Computed values

compound; case; method; remark; result
bare TiN(100); "reaction [C7H8N]* + Ru(tmm)(CO)3 → [C7H8N]Ru(tmm)(CO)2* + CO (Ru(tmm)(CO)3 = tricarbonyl(trimethylenemethane)ruthenium) at a full inhibitor layer of p-toluidine (bound by toluidine → C7H8N* + ½ H2; 5.6 per nm²), less one molecule per cell,, 1.78 nm² cell"; optB88-vdW//r²SCAN+rVV10; "not checked against measurements; from a constrained structure, not a true saddle; its electronic state is in doubt"; reaction barrier from the adsorbed state 9.33 eV
amorphous HfO2 with 6.7 OH per nm²; "reaction C2H5S* + H2O → EtSH + OH* at a full inhibitor layer of ethanethiol (bound by EtSH + OH* → C2H5S* + H2O; 3.3 per nm²), 1.19 nm² cell"; ωB97M-V//r²SCAN+rVV10; "r2SCAN+rVV10 missed its lab check on layers' densities and losses; one patch of a glass that a learned potential made; the reference surface relaxed to a lower form; the saddle may be that of another motion"; "reaction barrier from the adsorbed state 0.81 eV; apparent activation energy relative to the separated reactants 0.08 eV"
(101) face of α-cristobalite (SiO2) bearing 4.9 silicon–hydrogen bonds per square nanometer; reaction Mo(PhEt)2 → Mo(PhEt)* + PhEt (Mo(PhEt)2 = bis(ethylbenzene)molybdenum), 1.63 nm² cell; ωB97M-V//r²SCAN+rVV10; "r2SCAN+rVV10 missed its lab check on barriers; a lower path may exist; from a constrained structure, not a true saddle"; "reaction barrier from the adsorbed state 2.42 eV; apparent activation energy relative to the separated reactants 1.71 eV"